First-principles data

According to transition-state theory on HSE06-D3(BJ)//r2SCAN+rVV10 with a CCSD(T) cluster correction, the etch step (*Si)3SiH + I(g) → (*Si)3Si• + HI(g) (I• taking H) on Si(111), with one H on each top Si atom (1.15 nm² cell) (remark: this method missed its lab check on barriers; semilocal DFT tends to lower or remove radicals' barriers; the products lie above the transition state; the saddle may be that of another motion) has a log10 of the rate constant in s⁻¹ for reaction from the adsorbed state at 25 °C of 9.4 and a log10 of the rate constant in s⁻¹ for reaction from the adsorbed state at 250 °C of 11.5.
According to transition-state theory on rev-vdW-DF2//r2SCAN+rVV10, the reaction O-H* + VOCl3 → O-VOCl2* + HCl (first ligand exchange) on alpha-cristobalite SiO$_2$ (101) surface, single silanol coverage 4.9 /nm² (slab model with a 1.63 nm² lateral cell) (remark: r2SCAN+rVV10 missed its lab check on barriers) has a log10 of the rate constant in s⁻¹ from the adsorbed state at 300 °C of 8.1 and a log10 of the rate constant in s⁻¹ from the adsorbed state at 400 °C of 8.7.
According to transition-state theory on HSE06-D3(BJ)//r2SCAN+rVV10, the reaction SiH2Cl2(g) → SiHCl2* + H* (dissociative adsorption; SiHCl2 goes to the Ge atom and H to the Si atom) at two bonded surface atoms (bare Si and bare Ge) on H-terminated Si(110) except at the reaction site (slab model with a 1.25 nm² lateral cell) (remark: r2SCAN+rVV10 missed its lab check on barriers) has a log10 of the rate constant in s⁻¹ from the adsorbed state at 800 °C of 9.7 and a log10 of the rate constant in s⁻¹ from the adsorbed state at 1000 °C of 10.0.